Computed values

[r2SCAN on HSE06 geometries] wurtzite aluminum nitride, Li_Al center, charge +1, spin 3/2, about C3v symmetry, nucleus: N with 3 Al at 1.87 Å and 1 Li at 2.01 Å, 3.28 Å from the atom with the most spin: C_Q(¹⁴N) = 1.49 MHz, atomic spin population (Voronoi partitioning) = 0.277 electrons
[r2SCAN on HSE06 geometries] BN (space group F-43m), vacancy of B next to interstitial H, charge +1, spin 3/2, about C3v symmetry, nucleus: N with 3 B at 1.53 Å, with the most spin, mean of 3 alike (remark: a state with opposed spins is lower; not HSE06's ground state): C_Q(¹⁴N) = 2.54 MHz, atomic spin population (Voronoi partitioning) = 0.623 electrons
[r2SCAN on HSE06 geometries] hexagonal gallium nitride, nearest-neighbor Zn_Ga–F_N pair, charge 0, spin 1/2, about C1 symmetry, nucleus: N with 4 Ga at 1.94 to 1.96 Å, 1.96 Å from the atom with the most spin, the higher in isotropic coupling's size of 2 such (remark: this charge is never the stable one): C_Q(¹⁴N) = -0.10 MHz, atomic spin population (Voronoi partitioning) = 0.066 electrons
[r2SCAN on HSE06 geometries] β-silicon nitride, nearest-neighbor Si_N–Si_N pair, charge +1, spin 1/2, on the N site with 3 Si at a mean 1.73 Å and the N site with 3 Si at a mean 1.73 Å, about C3 symmetry, nucleus: N with 3 Si at 1.71 to 1.73 Å, 5.42 Å from the atom with the most spin, mean of 3 alike (remark: this charge is never the stable one): C_Q(¹⁴N) = -2.20 MHz, atomic spin population (Voronoi partitioning) = 0.003 electrons